Computed values

Q: What does r2SCAN+rVV10 give for rock salt ZnO with Y on 8.33% of the cation sites and compensating vacancies on 4.17% of the cation sites (stress-free, one quasi-random Zn42Y4O48 cell)?
A: The volume per cation site is 20.00 Å³.

Q: What does r2SCAN+rVV10 give for Si/Ce co-doped tetragonal HfO2 (P42/nmc) with 3.12% Si and 3.12% Ce on the cation sites (stress-free, one quasi-random Hf30SiCeO64 cell) (remark: the tetragonal cell is distorted, and is tetragonal only on average)?
A: The volume per cation site is 33.33 Å³.

Task: estimate the r2SCAN+rVV10 result for GaN (wurtzite), Lu content 33.3% of cation sites ((0001) film at -1% biaxial strain, one quasi-random Ga32Lu16N48 cell, uniform polarization reversal through the layered hexagonal structure).
Answer: volume per cation site (at the transition state) 24.62 Å³, c/a ratio (at the transition state) 1.548 and computed band gap (at the transition state) 2.0 eV

Task: estimate the r2SCAN+rVV10 result for antipolar orthorhombic (Pbca) ZrO2 with Tm on 6.25% of the cation sites and compensating vacancies on 1.56% of the O sites (stress-free, one quasi-random Zr30Tm2O63 cell).
Answer: volume per cation site 33.96 Å³

Task: estimate the r2SCAN+rVV10 result for antipolar orthorhombic (Pbca) Hf0.5Zr0.5O2 with Na on 6.25% of the cation sites and compensating vacancies on 4.69% of the O sites (stress-free, one quasi-random Hf15Zr15Na2O61 cell).
Answer: volume per cation site 33.50 Å³

Task: estimate the r2SCAN+rVV10 result for polar orthorhombic Hf0.5Zr0.5O2 (space group 29) with cation-site Ba at 3.12% and compensating O vacancies on 1.56% of the O sublattice ((001) film at -1% biaxial strain, one quasi-random Zr16Hf15BaO63 cell, lowest unconstrained path found for polarization reversal in 32 formula units).
Answer: volume per cation site (at the transition state) 33.42 Å³ and computed band gap (at the transition state) 4.4 eV

Q: What does r2SCAN+rVV10 give for Ce-doped polar orthorhombic Hf0.5Zr0.5O2 (Pca2₁) with Ce on 12.5% of cation sites (clamped to the polar phase's (001) plane at -2% biaxial strain, in its own lowest orientation, one quasi-random Hf14Zr14Ce4O64 cell)?
A: The volume per cation site is 34.36 Å³ and the mean in-plane stress (positive if tensile) is -1.5 GPa.

Task: estimate the r2SCAN+rVV10 result for polar orthorhombic (Pca21) Hf0.5Zr0.5O2 with La on 3.12% of the cation sites and F on 1.56% of the anion sites (stress-free, one quasi-random Zr16Hf15LaO63F cell, uniform polarization reversal with oxygen crossing the cation planes, through Pbcm).
Answer: volume per cation site (at the transition state) 33.14 Å³ and computed band gap (at the transition state) 4.6 eV

Q: What does r2SCAN+rVV10 give for layered hexagonal (held flat) AlN with Mg on 16.7% of the cation sites and Ti on 16.7% of the cation sites (clamped to the wurtzite phase's (0001) plane at +3% biaxial strain, one quasi-random Al32Mg8Ti8N48 cell)?
A: The volume per cation site is 19.95 Å³, the c/a ratio is 1.304 and the mean in-plane stress (positive if tensile) is -11.6 GPa.

Task: estimate the r2SCAN+rVV10 result for polar orthorhombic (Pca21) HfO2 with Li on 6.25% of the cation sites and compensating vacancies on 4.69% of the O sites (stress-free, one quasi-random Hf30Li2O61 cell, uniform polarization reversal through the tetragonal structure) (remark: the tetragonal structure is distorted).
Answer: volume per cation site (at the transition state) 33.20 Å³ and computed band gap (at the transition state) 4.6 eV

Task: estimate the r2SCAN+rVV10 result for polar orthorhombic ZrO2 (space group 29) with cation-site La at 6.25% and compensating O vacancies on 1.56% of the O sublattice ((111) film at -1% biaxial strain, one quasi-random Zr30La2O63 cell, uniform polarization reversal through the tetragonal structure).
Answer: volume per cation site (at the transition state) 34.36 Å³ and computed band gap (at the transition state) 3.9 eV

Task: estimate the r2SCAN+rVV10 result for the polar Pca2₁ phase of ZrO2 with 6.25 cat.% Ba and 12.5 cat.% Nb (stress-free, one quasi-random Zr26Nb4Ba2O64 cell, uniform polarization reversal with the polar and spacer layers swapping roles).
Answer: volume per cation site (at the transition state) 34.93 Å³ and computed band gap (at the transition state) 3.1 eV

Task: estimate the r2SCAN+rVV10 result for polar orthorhombic HfO2 (space group 29) with cation-site Mg at 6.25% and compensating O vacancies on 3.12% of the O sublattice ((111) film at -2% biaxial strain, one quasi-random Hf30Mg2O62 cell, lowest unconstrained path found for polarization reversal in 32 formula units).
Answer: volume per cation site (at the transition state) 32.82 Å³ and computed band gap (at the transition state) 4.8 eV

Task: estimate the r2SCAN+rVV10 result for Mg/Nb co-doped tetragonal ZrO2 (P42/nmc) with 6.25% Mg and 12.5% Nb on the cation sites (stress-free, one quasi-random Zr26Nb4Mg2O64 cell).
Answer: volume per cation site 33.33 Å³

Q: What does r2SCAN+rVV10 give for B3-type BeO with Zn at 8.33% cation-site occupancy (stress-free, one quasi-random Be44Zn4O48 cell)?
A: The volume per cation site is 14.33 Å³.

Q: What does r2SCAN+rVV10 give for polar orthorhombic ZrO2 (space group 29) with cation-site Er at 6.25% and compensating O vacancies on 1.56% of the O sublattice (clamped to the polar phase's (111) plane at +2% biaxial strain, in its own lowest orientation, one quasi-random Zr30Er2O63 cell)?
A: The volume per cation site is 34.96 Å³ and the mean in-plane stress (positive if tensile) is 5.8 GPa.

Task: estimate the r2SCAN+rVV10 result for vacancy-compensated Mg-doped wurtzite AlN (Mg on 12.5% of cation sites, vacancies on 4.17% of N sites) (stress-free, one quasi-random Al42Mg6N46 cell, lowest unconstrained path found for polarization reversal in 48 formula units).
Answer: volume per cation site (at the transition state) 21.76 Å³, c/a ratio (at the transition state) 1.594 and computed band gap (at the transition state) 1.1 eV

Task: estimate the r2SCAN+rVV10 result for polar orthorhombic Hf0.5Zr0.5O2 (space group 29) with cation-site Tm at 6.25% and compensating O vacancies on 1.56% of the O sublattice (stress-free, one quasi-random Hf15Zr15Tm2O63 cell).
Answer: volume per cation site 33.80 Å³ and mean polar displacement of the anions from their fluorite sites 0.273 Å

Q: What does r2SCAN+rVV10 give for polar orthorhombic (Pca21) Hf0.5Zr0.5O2 with Al on 6.25% of the cation sites and F on 3.12% of the anion sites (stress-free, one quasi-random Hf15Zr15Al2O62F2 cell, uniform polarization reversal through the tetragonal structure) (remark: the tetragonal structure is distorted)?
A: The volume per cation site (at the transition state) is 33.49 Å³ and the computed band gap (at the transition state) is 4.6 eV.

Q: What does r2SCAN+rVV10 give for antipolar orthorhombic (Pbca) HfO2 with Sc on 6.25% of the cation sites and compensating vacancies on 1.56% of the O sites (clamped to the polar phase's (001) plane at -2% biaxial strain, in its own lowest orientation, one quasi-random Hf30Sc2O63 cell)?
A: The volume per cation site is 32.89 Å³ and the mean in-plane stress (positive if tensile) is -0.3 GPa.

Task: estimate the r2SCAN+rVV10 result for NaCl-type ZnS with Mg substituting 50% of the cations (stress-free, one quasi-random Zn24Mg24S48 cell).
Answer: volume per cation site 33.54 Å³

Task: estimate the r2SCAN+rVV10 result for B3-type AlN with Sb at 4.17% cation-site occupancy (stress-free, one quasi-random Al46Sb2N48 cell).
Answer: volume per cation site 21.22 Å³

Task: estimate the r2SCAN+rVV10 result for Hf0.5Zr0.5O2:N,F in the polar Pca21 orthorhombic phase, 3.12% N and 3.12% F anion-site substitution (stress-free, one quasi-random Hf16Zr16O60N2F2 cell, uniform polarization reversal with the polar and spacer layers swapping roles).
Answer: volume per cation site (at the transition state) 33.78 Å³ and computed band gap (at the transition state) 4.4 eV

Q: What does r2SCAN+rVV10 give for AlN (wurtzite), Y content 8.33% of cation sites ((0001) film at 0% biaxial strain, one quasi-random Al44Y4N48 cell, lowest unconstrained path found for polarization reversal in 48 formula units)?
A: The volume per cation site (at the transition state) is 22.15 Å³, the c/a ratio (at the transition state) is 1.612 and the computed band gap (at the transition state) is 3.9 eV.